Calculated properties

[r2SCAN+rVV10//rev-vdW-DF2] the reaction Ni(CH2CHCH2)(Cp)* → Ni(cyclo[CCHCHCHCH])(CH2CHCH2)* + H* on Ni-terminated δ-Ni2Si(100) (axes b < a < c) precovered with 5.7 CH3 per nm², 1.05 nm² cell (remark: the same calculation in rev-vdW-DF2 missed its lab check on clean surfaces' barriers; the layer rearranges into a higher form than its reference, and a lower one may exist; the barrier may be too low, as DFT didn't follow the whole path): activation barrier relative to the adsorbed reactant = 0.58 eV
[transition-state theory with Eckart tunneling on r2SCAN-D4//ωB97X-D3(BJ)] the gas-phase protolysis Ni(EtCp)2 + CH3OH → Ni(CH3O)(EtCp) + EtCpH, EtCpH: 1-ethylcyclopentadiene (remark: the same calculation in ωB97M-V missed its lab check on rates): log10 of the bimolecular rate constant in cm³/(molecule·s) at 100 °C (high-pressure limit) = -24.9, log10 of the bimolecular rate constant in cm³/(molecule·s) at 200 °C (high-pressure limit) = -22.8, log10 of the bimolecular rate constant in cm³/(molecule·s) at 300 °C (high-pressure limit) = -21.3, log10 of the bimolecular rate constant in cm³/(molecule·s) at 400 °C (high-pressure limit) = -20.3
[ωB97X-D3(BJ)] gaseous Co(CO)(NO)(py)⁺, doublet, cation of: carbonyl(nitrosyl)(pyridine)cobalt: NO Hirshfeld spin population = -0.91, Hirshfeld spin density on py = 0.04
[r2SCAN meta-GGA] amorphous In-Zn oxide (In:Zn = 1:2), Zn atom (bonded to 4 O; 3.93 Å from the defect) at an O vacancy with one H 2.9 Å away (charge -1; as H on metal; the missing O was bonded to 1 In and 3 Zn; the metals nearest to the vacant site are Zn at 1.5 Å, Zn at 1.6 Å, Zn at 1.9 Å, In at 2.7 Å and In at 2.9 Å) (remark: such values missed their lab check; a learned potential made the glass; metals trap two of the electrons, and in HSE06 such forms are almost never as stable as charge +1): C_Q(⁶⁷Zn) = 29.3 MHz, electric field gradient asymmetry parameter = 0.48
[r2SCAN on r2SCAN+rVV10 geometries] α-cristobalite SiO2(101) with 4.9 single silanols per nm², intact adsorbed GaI3, coverage 0.61 per nm²: ΔE_vac relative to the adsorbate-free surface = 0.30 eV
[r2SCAN+rVV10] glassy Si₂N₂O, reaction Si-O + H2S → Si-SH + H-O of one molecule with one Si-O bond, at one 1.64 Å bond picked as typical, with the attacked Si bonded to 1 O and 3 N, and the leaving O to 2 Si at an angle of 133° to the bond (remark: barely checked against measurements; a learned potential made the glass; probably about 0.2 eV too low, to judge by coupled cluster on molecules; the attacked bond doesn't fully break): TS energy (relative to the isolated molecule and bare glass) = 3.77 eV
[r2SCAN molecular dynamics] amorphous InGaZnO₄ loaded with 7.7 nm⁻² HCl, starting from the bare surface, recoil ejection of GaCl from the surface, kick along the outward normal to the group GaCl as a whole with ligands that it shared with its neighbours, which has 3 Ga-O, 1 Ga-Cl and 1 Cl-Zn bonds to the surface and whose Ga lies 4.11 Å below the highest atom, 1.16 nm² cell at 0 K, one trajectory after a recoil of 12.54 eV (remark: may be off, as the trajectory didn't conserve energy well; a learned potential made the glass): outgoing polar angle θ_out of GaCl₂(OH) at the point of escape = 39 °, parallel kinetic energy E_∥ of GaCl₂(OH) on clearing the surface = 0.48 eV, rotation-vibration kinetic energy of the GaCl₂(OH) fragment as it breaks free of the surface = 1.44 eV, E_kin of the slab at the instant the ejected GaCl₂(OH) clears the surface = 3.91 eV, max. displacement in the slab as the GaCl₂(OH) group gets clear = 4.53 Å
[rev-vdW-DF2] Rh in place of one Al atom 2.1 Å below the Al/Co-terminated CoAl(110) surface (remark: this method missed its lab check on pure metals): substitution energy of Rh for Al relative to bulk Rh and bulk Al = 1.96 eV, energy of segregation from the corresponding site 4.1 Å deep to this site (negative if favorable) = -0.22 eV
[binary-encounter-Bethe (BEB) theory on G0W0 levels//ωB97X-D3(BJ)] gaseous Sn(OH)(iPr-amd), name: (N,N'-diisopropylacetamidinato)(hydroxo)tin (remark: not checked against measurements): electron-impact total ionization cross section (TICS) at 10 eV = 0.719 Å², electron-impact total ionization cross section (TICS) at 12 eV = 1.92 Å², electron-impact total ionization cross section (TICS) at 15 eV = 5.17 Å², electron-impact total ionization cross section (TICS) at 20 eV = 12.5 Å², electron-impact total ionization cross section (TICS) at 30 eV = 23.0 Å², electron-impact total ionization cross section (TICS) at 50 eV = 31.5 Å²
[RPBE on r2SCAN geometries] RuSi (space group Pm-3m), Os on Ru's site, rich limits set by the pure elements or spontaneous vacancies, ignoring other compounds (remark: not checked against measurements): dissolution energy of Os from bulk Os (Ru-rich) = -0.13 eV, dissolution energy of Os from bulk Os (Si-rich) = -0.60 eV
[optB88-vdW//rev-vdW-DF2] bond scission of adsorbed CC(O)CO that gives CC(C)O* and O* on iridium (100) (remark: not checked against measurements): ΔE_rxn (species adsorbed separately) = 0.34 eV
[HSE06 on r2SCAN geometries] C (space group Fd-3m), W on C's site at the 30° Shockley partial, Burgers vector 1/6⟨112⟩, line along ⟨110⟩, glide plane (111), core structure: glide set, with its core atoms paired along the line, one defect per 10.1 Å of line (remark: not checked against measurements): +1/0 charge-state transition energy in the bulk crystal, away from the dislocation, referenced to the bulk valence band edge = 1.29 eV, 0/-1 charge-state transition energy in the bulk crystal, away from the dislocation, referenced to the bulk valence band edge = 4.28 eV
[LAK with a full core hole on r2SCAN geometries] amorphous Ga-Zn oxide (Ga:Zn = 1:1), O atom (neighbours Ga at 1.84 Å (which has 4 O), Ga at 1.85 Å (4 O), Zn at 1.93 Å (4 O); 3.76 Å from the defect) at an O vacancy (charge +2; the missing O was bonded to 2 Ga and 1 Zn; nearest metals Ga at 1.9 Å, Zn at 2.0 Å, Ga at 2.7 Å, Ga at 3.3 Å and Zn at 3.4 Å), 1 eV broadening, energy scale calibrated to ZnO's measured peak (remark: not checked against measurements; a learned potential made the glass): peak absorption cross section at the oxygen K edge (1st peak out of 3) = 1.28 Mb, peak absorption cross section at the oxygen K edge (2nd peak out of 3) = 0.39 Mb, O K-edge XANES peak cross-section (peak 3 of 3) = 0.39 Mb
[r2SCAN ΔSCF] a-In-Ga-O (cation ratio In:Ga = 1:5), O atom (of a hydroxyl; neighbours Ga at 1.86 Å (which has 5 O), In at 2.26 Å (6 O); H at 0.982 Å; 0.98 Å from the defect) at interstitial H (charge +1; as a hydroxyl; nearest metals Ga at 2.3 Å, Ga at 2.5 Å, Ga at 2.7 Å, In at 2.9 Å and In at 3.1 Å) (remark: a learned potential made the glass; without the cell's charged background, about 0.2 eV higher per unit of positive charge): O 1s chemical shift in binding energy, referenced to the average of all O sites in the defect-free film = 0.70 eV
[r2SCAN meta-GGA] a Si dangling bond (backed by three O) near the interface of SiO2 on Si(001), 3.1 Å into the amorphous SiO2 from interface 1, total charge 0, reaction: Si• + HF → Si-F + H (remark: one path at one site in one model; not checked against measurements): initial-state energy relative to the isolated neutral dangling bond and gas-phase HF = -0.44 eV, ΔE_TS vs. DB⁰ + HF(g) = 0.42 eV, reaction energy referenced to isolated reactants, with the products fully separated = -1.13 eV
[rev-vdW-DF2] Co(CO)₃(NO) adsorbed on the mixed cobalt/silicon-terminated (100) face of CoSi already covered with 5.1 CH₃ species per square nanometer, 1.17 nm² cell (remark: the surface itself rearranges; the layer rearranges into a higher form than its reference, and a lower one may exist; an adsorbed state may be short-lived): shortest O–Co bond length between adsorbate and surface = 1.99 Å, longest Co-C bond length in the adsorbate = 2.33 Å, longest C-O bond length in the adsorbate = 1.18 Å, cobalt–nitrogen bond length in the adsorbate = 1.97 Å, nitrogen–oxygen bond length in the adsorbate = 1.58 Å
[r2SCAN meta-GGA] excess Ir atom dissolved in P-doped SiO2 glass with P:Si of 1:8, charge 0, mean over cells (remark: the glass is a bond-switching model): Bader charge on the iridium (Ir) atom before migration = 0.10 e, net spin moment at the start of migration = 1 Bohr magnetons, closest-atom distance from Ir at the starting site for migration = 1.95 Å, strain energy of the glass in the initial state of migration = 5.06 eV
[PBEsol on HSE06 geometries] AlN, Hf_Al-Zr_Al pair, charge +1, spin 1/2, about C1 symmetry, nucleus: Zr with 4 N at 2.04 to 2.10 Å, part of the defect and with the most spin: local spin population from Voronoi analysis = 0.297 electrons
[r2SCAN molecular dynamics] Si(100)-(2×1), with one Br on each dimer atom, one impact of a neutral 5 eV Cl atom, incident along the normal, aimed at a point 0.1 Å from the highest Si atom, on a line that passes 0.77 Å from Br 2.1 Å above the top and 0.10 Å from Si at the top, slab at 0 K (remark: one trajectory, not a mean): kinetic energy of all atoms neither sputtered nor reflected at the end of the run (486 fs) = 1.68 eV, potential energy change at the end of the simulation (486 fs) = 1.52 eV, accumulated damping loss E_damp to the surrounding solid at the last time step (t = 486 fs) = 0.56 eV
[RPBE//rev-vdW-DF2] TaCl₄ adsorbed on Al-terminated Al₃Ta(110) precovered with 4.3 I per nm², 1.4 nm² cell (remark: the same calculation in rev-vdW-DF2 missed its lab check on clean surfaces; the layer rearranges into a higher form than its reference, and a lower one may exist; an adsorbed state may be short-lived): binding energy to the surface (negative if bound) = 0.88 eV
[r2SCAN meta-GGA] a-In-Ga-O (cation ratio In:Ga = 2:1), O atom (bonded to 2 In and 1 Ga; 3.87 Å from the defect) at an O vacancy (charge 0; the missing O was bonded to 4 In; nearest metals In at 1.7 Å, In at 1.9 Å, In at 2.3 Å, In at 2.4 Å and Ga at 3.5 Å) (remark: not checked against measurements; a learned potential made the glass; it may ionize in a larger cell; with the core hole its sign may differ): initial-state chemical shift of the O 1s binding energy from its mean in the defect-free film = -0.08 eV, O 1s BE shift (initial state only, same atom, defective minus pristine) = 0.23 eV
[r2SCAN+rVV10] shorted ferroelectric capacitor with P4mm PbZr₀.₅Ti₀.₅O₃(001) meeting the terminal Rh plane of RhAl(001) at both interfaces, 16 cation planes thick, ending in (Zr,Ti)O2 below and PbO above, ordered alloy, CsCl-type RhAl strained to fit the film, abrupt single-domain model, polarized toward the top interface, planes counted from the interface that the polarization points away from (remark: not checked against measurements; the electrode is strained by up to 5.2%): cation–anion polar displacement along the film normal in cation plane 13 = 0.35 Å, cation–anion polar displacement along the film normal in cation plane 14 = 0.45 Å, cation–anion polar displacement along the film normal in cation plane 15 = 0.36 Å, cation–anion polar displacement along the film normal in cation plane 16 = 0.44 Å
[DFT (PBEsol)] isolated Bi(ads) at step B (triangular microfacet) of Pt(111) (remark: the same calculation in r2SCAN+rVV10 missed its lab check on barriers): hop barrier on the terrace at the top of the step = 0.252 eV, step-edge diffusion barrier (hopping along the step's foot) = 0.595 eV, hopping barrier for interlayer transport down the step, measured from the upper-edge site = 0.589 eV, Ehrlich–Schwoebel barrier for hopping (step-descent saddle energy minus terrace saddle energy) = 0.377 eV, push-out barrier for step descent, from the upper edge = 0.766 eV, additional step-edge barrier for exchange descent, taken as descent saddle energy minus terrace saddle energy = 0.553 eV
[DD-PBE0 on HSE06 geometries] rutile TiO₂, Pd_Ti defect, charge -2, spin 1, about D2h symmetry, nucleus: Pd with 6 O at 2.10 to 2.16 Å, part of the defect and with the most spin: local spin population from Voronoi analysis = 1.261 electrons